Computed values

* RhSi (P213), free-standing 0.54 nm thick (111) film, 8 atomic layers, unlike faces with the top one Rh-terminated and cut 0.81 Å above the next Si layer, 300 K, current along [1-21]: r2SCAN (remark: not checked against measurements) ballistic conductance per width 2.55 G₀/nm, ballistic conductance per cross-sectional area 0.366 ×10¹⁵ S/m², ratio to the bulk's ballistic conductance per area 3.70, ratio to the bulk's conductivity (at the same constant relaxation time) 2.36
* gaseous RhCp(CO)(SMe2), name: carbonyl(cyclopentadienyl)(dimethyl sulfide)rhodium: ωB97X-D3(BJ) zero-point energy 4.675 eV
* reaction Zn(C2H5)(acac)* → Zn(acac)* + C2H5* on Mo(110), acac: acetylacetonate: optB88-vdW//rev-vdW-DF2 (remark: the same calculation in rev-vdW-DF2 missed its lab check; a reactant or product has no intact minimum) activation barrier from the adsorbed reactant 0.46 eV, energy of the transition state relative to the gas-phase reactant -2.97 eV
* aqueous conversion of [Hf(CO3)(OH)2(H2O)3] (pentagonal bipyramidal, singlet, ligand bound by 2 O) to [Hf(CO3)(OH)2(H2O)2] (trigonal prismatic, singlet, ligand bound by 2 O), balanced by liquid water; ligand, in any protonation state: carbonate: LC-ωPBE-D3(BJ)/SMD//B3LYP-D4 with no outer waters (remark: not checked against measurements) standard Gibbs energy change at 25 °C 7.5 kJ/mol
* perovskite CaTiO3 with 1 V_Ti + 2 V_O per 8 f.u., lowest arrangement found, stress-free, space group P1, pseudocubic axes a ≤ b ≤ c: LDA (remark: not checked against measurements; includes local shifts around the defects) mean polar displacement of Ti along a 0.054 Å, mean polar displacement of Ti along b 0.039 Å, mean polar displacement of Ti along c 0.002 Å
* amorphous In-Ga-Zn oxide (In:Ga:Zn = 1:3:2), O atom (bonded to 2 Ga and 1 Zn; 2.93 Å from the defect) at interstitial H (charge -1; as H on metal; nearest metals Ga at 1.6 Å, Ga at 2.5 Å, Zn at 2.8 Å, Zn at 2.9 Å and Zn at 3.4 Å): LAK on r2SCAN geometries (remark: such values missed their lab check; a learned potential made the glass; usually not the lowest form at this charge; includes a lasting rearrangement of the glass) quadrupole coupling C_Q of ¹⁷O 5.66 MHz
* an intermediate of the gas-phase reaction Al(CH3CH(CH3)O)(CH3)2 + Si(OCH3)(OSiH3)3 → Al(CH3O)(CH3)2 + Si(OSiH3)3(OCH(CH3)2), singlet, with both the old and the new bonds; second reactant: a molecular model of a methoxy group; surface modeled: silica: ωB97X-D3(BJ) Si-O distance (bond that the reaction forms) 1.74 Å, Si-O Mayer bond order (bond that the reaction forms) 0.80
* gas-phase reaction AuMe3(py) → AuMe3 + pyridine, py: pyridine: ωB97M-V//PBE0-D3(BJ) in PySCF (remark: this method missed its lab check) bond dissociation enthalpy at 298 K 120.3 kJ/mol
* monoclinic HfO2 (P21/c), baddeleyite structure, axes a < b < c, β = 100°, in shear on (110) along [001], other stresses relaxed: RPBE (remark: not checked against measurements) engineering shear strain at the peak stress 10.5 %
* surface decomposition of CH3CN* to CH2CN* + H* on the Si termination of CoSi2(111): rev-vdW-DF2 (remark: this method missed its lab check) activation barrier from the adsorbed reactant 1.47 eV, energy of the transition state relative to the gas-phase reactant 0.22 eV
* single Mo atom on freestanding 1T-PtS2 monolayer with two S vacancies at nearest sites on opposite faces, where it lands, in a periodic sheet of 46 atoms: HSE06+rVV10 on r2SCAN+rVV10 geometries highest filled level relative to the vacuum (on the atom's side) -6.11 eV, lowest empty level relative to the vacuum (on the atom's side) -5.32 eV
* tetragonal (P42/nmc) ZrO2 with Y on 12.5% of the cation sites and compensating vacancies on 3.12% of the O sites, with the dopants clustered on neighbouring sites, stress-free, Zr28Y4O62 cell: r2SCAN mean optical permittivity 4.92
* orthorhombic MoPt2 (Immm): r2SCAN (remark: not checked against measurements; the lattice has imaginary phonons at 295 K in one or more functionals) ballistic conductance per area (across the (001) plane) 0.611 ×10¹⁵ S/m², ballistic conductance per area (across the (100) plane) 1.23 ×10¹⁵ S/m², ballistic conductance per area (across the (010) plane) 0.762 ×10¹⁵ S/m², ballistic conductance per area (across the (110) plane) 1.09 ×10¹⁵ S/m², ballistic conductance per area (across the (101) plane) 1.19 ×10¹⁵ S/m², ballistic conductance per area (across the (011) plane) 0.733 ×10¹⁵ S/m²
* C2H2* → 2 CH* step on Rh(111) bearing an adlayer of 3.0 CHC/nm², 1.01 nm² cell: harmonic transition-state theory on optB88-vdW//rev-vdW-DF2 (remark: the same calculation in rev-vdW-DF2 missed its lab check on clean surfaces' barriers) log10 of the forward rate constant in s⁻¹ (200 °C) 3.4, log10 of the forward rate constant in s⁻¹ (300 °C) 5.1, log10 of the forward rate constant in s⁻¹ (400 °C) 6.2, log10 of the backward rate constant in s⁻¹ (300 °C, per site at unit coverages) 0.8
* amorphous InGaZnO4 with a low mass density of 5.53 g cm⁻³, O atom (bonded to 1 Ga and 3 Zn; 3.75 Å from the defect) at interstitial H (charge -1; as a hydroxyl; nearest metals Ga at 2.4 Å, Zn at 2.5 Å, In at 3.1 Å, Ga at 3.4 Å and Zn at 3.6 Å): LAK on r2SCAN geometries (remark: such values missed their lab check; a learned potential made the glass; metals trap two of the electrons, and in HSE06 such forms are almost never as stable as charge +1; includes a lasting rearrangement of the glass) quadrupole coupling C_Q of ¹⁷O -2.21 MHz
* 3R-MoS2, selenium on the sulfur site (Se_S), on the 3a site with 3 Mo neighbours at a mean 2.40 Å, in the growth that favours it most, with chemical potentials relative to the elements of 0 eV for Se and -0.35 eV for S: r2SCAN+rVV10 with HSE06 band edges (remark: not checked against measurements) formation energy with Fermi level at valence band top (charge 0) 0.02 eV, formation energy with Fermi level in mid gap 0.02 eV